First-principles data

HSE06 run on Magnéli phase V3O5 [#13] finished: theoretical bandgap energy = 1.9 eV [lab value: optical gap = 0.62 eV (298 K)]